Q: What does SCAN+rVV10 give for a neutral vacant zirconium site (Va_Zr) in ZrHf3Mg3 in P63/m, No. 176 (28-atom cell)?
A: The density of states within about 0.4 eV of the Fermi energy is 0.863 states/eV per atom.

Q: What does r2SCAN+rVV10 give for PtCo8 in I4/mmm, No. 139?
A: The density of states within about 0.4 eV of the Fermi energy is 0.795 states/eV per atom, the spin polarisation of the electronic states near the Fermi level is -66.23 % and the maximum site-projected spin moment is 1.995 μ_B.

Q: What does HSEsol give for Pd2Si in P-62m?
A: The density of states within about 0.4 eV of the Fermi energy is 0.163 states/eV per atom.

Task: estimate the r2SCAN result for a scandium-on-germanium substitution (Sc_Ge) in GaMnGe in P4/nmm, No. 129 (1 in 8).
Answer: density of states within about 0.4 eV of the Fermi energy 0.486 states/eV per atom, spin polarisation of the electronic states near the Fermi level -21.98 %, net spin magnetisation per cell 25.19 μ_B and maximum site-projected spin moment 3.430 μ_B

Q: What does HSE06 give for Ca2Pt3InAl4 in P-4m2?
A: The density of states within about 0.4 eV of the Fermi energy is 0.385 states/eV per atom.

Q: What does rMS-RPBEl give for a neutral bismuth-on-tellurium antisite (Bi_Te) in BiLa2Te in I41/amd, No. 141 (32-atom cell)?
A: The density of states within about 0.4 eV of the Fermi energy is 0.450 states/eV per atom.

Task: estimate the HISS result for Cl substituting for S (next to 2 Mo and 1 V) in a sheet of MoVS4 (1 in 24).
Answer: density of states within about 0.4 eV of the Fermi energy 0.189 states/eV per atom

Task: estimate the optPBE-vdW result for HfTiPt3 in Cmcm.
Answer: density of states within about 0.4 eV of the Fermi energy 0.620 states/eV per atom

Task: estimate the r2SCAN result for Ag substituting for Pd in Sc5Pd4Si6 in Immm (12.5% Ag) (remark: doubtful: the average over energy may be far from the value at the Fermi level itself, and can even change the other way).
Answer: density of states within about 0.4 eV of the Fermi energy 0.297 states/eV per atom

Task: estimate the AM05 result for In3Sr9O2 in P-3m1, No. 164.
Answer: density of states within about 0.4 eV of the Fermi energy 0.808 states/eV per atom

Q: What does HSE12s give for a gold-on-copper substitution (Au_Cu) (site 1 of 3) in Ga3Cu4Ca2Si in P-4m2, No. 115 (12.5% Au)?
A: The density of states within about 0.4 eV of the Fermi energy is 0.351 states/eV per atom.

Task: estimate the HSE06 result for a neutral native germanium interstitial (Ge_i) in Pt3IrSr2Ge4 in P-4m2, No. 115 (30-atom cell).
Answer: density of states within about 0.4 eV of the Fermi energy 0.326 states/eV per atom

Q: What does r2SCAN+rVV10 give for a lead-on-silicon substitution (Pb_Si) in monoclinic Pt3Si (1 in 8)?
A: The density of states within about 0.4 eV of the Fermi energy is 0.319 states/eV per atom.

Task: estimate the r2SCAN result for a neutral native nitrogen interstitial (N_i) in ZnY4N3 in P63/mmc, No. 194 (48-atom cell).
Answer: density of states within about 0.4 eV of the Fermi energy 0.345 states/eV per atom

Task: estimate the HSE06 result for Co substituting for Fe in FeIrPt6 in C2/m (1 in 4).
Answer: density of states within about 0.4 eV of the Fermi energy 0.510 states/eV per atom, spin polarisation of the electronic states near the Fermi level -0.45 %, net spin magnetisation per cell 19.18 μ_B and maximum site-projected spin moment 3.807 μ_B

Task: estimate the optB86b-vdW result for Nb2Ti5HfN8 in I4/mmm, No. 139.
Answer: density of states within about 0.4 eV of the Fermi energy 0.461 states/eV per atom